DFT results

rhombohedral Pd3K3P2 [R-3m]
functional: r2SCAN
mean Bader atomic volume of potassium: 20.8 Å3
mean Bader atomic volume of palladium: 22.8 Å3
mean Bader atomic volume of phosphorus: 29.6 Å3

margarosanite (PbCa2Si3O9)
functional: r2SCAN
mean net atomic charge of Ca from Bader analysis: 1.65 e
mean net atomic charge of Pb from Bader analysis: 1.45 e
mean net atomic charge of Si from Bader analysis: 3.31 e
mean net atomic charge of O from Bader analysis: -1.63 e